tetragonal NiAu4 intermetallic [I4/m] | EAM (force field) | single-crystal elastic constant C44: 53.13 GPa | Hill-averaged Poisson ratio: 0.406 | polycrystalline P-wave velocity: 3.461 km s⁻¹ | v_t (polycrystal): 1.375 km s⁻¹ | elastic Debye temperature θ_D: 184.5 K
orthorhombic RbCu2I3 (rubidium copper iodide) [Pnma], Cs replacing Rb, on 1 of 8 sublattice sites | HSE06 | calculated widest band gap in the vicinity of the Fermi level: 3.488 eV | calculated energy separation between the highest filled and lowest empty states: 3.488 eV
orthorhombic ZrSnSe4 (zirconium tin selenide) [Cmc21], Bi replacing Zr, on 1 of 6 sublattice sites | HSE06+D3(BJ) | calculated widest band gap in the vicinity of the Fermi level: 0.853 eV | calculated energy separation between the highest filled and lowest empty states: 0.000 eV
orthorhombic ordered CrSeCl0.5I0.5 [Pmm2], S replacing I, on 1 of 4 sublattice sites | PBEsol+DMFT | maximum long-time d-shell magnetic moment in the paramagnetic phase: 3.269 μB | instantaneous d-shell moment (maximum over sites): 3.471 μB
cubic MgLaCuZn intermetallic [F-43m], (110) face, 9.7 Å slab | HSE06 (remark: doubtful: it includes the strain energy of another functional's geometry) | E_surf: 0.96 J/m^2
monoclinic Al7P5As2 [Cm], neutral Al monovacancy (site 1 of 7), 42-atom supercell | r²SCAN | avg. 1NN radial relaxation around the defect (+ outward, − inward): 0.047 angstrom | greatest distance moved by any host atom: 0.057 angstrom
monoclinic ordered TaMoS1.5Se2.5 [Cm] | PET-MAD-S 1.6 (machine-learned potential) (remark: doubtful: it includes the strain energy of another functional's geometry) | ΔH_f: -0.94 eV per atom
rhombohedral Ni2AgSn4 intermetallic [R-3m] | HSE12s | calculated bandgap energy: 0.00 eV
monoclinic CoNi2Au3Sn6 intermetallic [C2/m] | HSE03 | density of states within about 0.4 eV of the Fermi energy: 0.372 states/eV per atom
trigonal HfW2O8 (hafnium tungsten oxide) [P-3m1], Ta replacing W, on 1 of 6 sublattice sites | r²SCAN (remark: doubtful) | substitution energy E_sub: 0.82 eV
orthorhombic MgGeN2, Mn replacing Ge, on 1 of 8 sublattice sites | TM (remark: doubtful: it includes the strain energy of another functional's geometry) | substitution energy E_sub: 1.48 eV
D024 TiPd3 [P63/mmc], Sr replacing Ti (site 2 of 2), on 1 of 12 sublattice sites | PBEsol | density of states within about 0.4 eV of the Fermi energy: 0.276 states/eV per atom
orthorhombic HfAu4Ga intermetallic [Cmmm] | PBEsol | elastic Debye temperature θ_D: 174.7 K
tetragonal MnPd4Cu4 intermetallic [I4/mmm], (110) face, 11.1 Å slab | PBEsol | work function φ: 4.96 eV
monoclinic In3Al3P5Sb [Cm], neutral P monovacancy (site 1 of 5), vs. pure elements, 36 atoms/cell | r²SCAN | energy of formation: 4.22 eV
monoclinic Na2CrMoO4 (sodium chromium molybdenum oxide) [P2/m] | r²SCAN (remark: doubtful) | density of states within about 0.4 eV of the Fermi energy: 0.073 states/eV per atom | spin polarization near the Fermi level: 11.10 % | maximum spin magnetic moment on a single atom: 2.508 μB
BaNiSn2 [R-3m] | PBEsol | bulk modulus K: 57 GPa
tetragonal MoRu2Si (molybdenum ruthenium silicide) [P4/mmm], (110) face, 4.0 Å slab | r²SCAN | E_surf: 2.60 J/m^2
trigonal ordered W0.5Mo0.5S1.25Te0.75 [P3m1], neutral Te monovacancy (site 2 of 3), vs. pure elements, 48 atoms/cell | PET-OMat-S (machine-learned potential) (remark: doubtful: it includes the strain energy of another functional's geometry) | energy of formation: 1.70 eV
trigonal PtAuGa2 intermetallic [P-3m1] | PBEsol | density of states within about 0.4 eV of the Fermi energy: 0.349 states/eV per atom
rhombohedral CuGePS [R3m] | PBEsol | density of states within about 0.4 eV of the Fermi energy: 0.124 states/eV per atom
Ni3Ti-type TiPt3, Cu replacing Pt (site 2 of 2), on 1 of 24 sublattice sites | r²SCAN | density of states within about 0.4 eV of the Fermi energy: 0.513 states/eV per atom
HfPt3Pd4 [Immm], (010) surface, 4.0 Å film | HSE06 (remark: doubtful: it includes the strain energy of another functional's geometry) | E_surf: 1.83 J/m^2
NbMo4 [I4/m], Ta substituting for Nb, 1 in 5 | LDA | density of states within about 0.4 eV of the Fermi energy: 0.553 states/eV per atom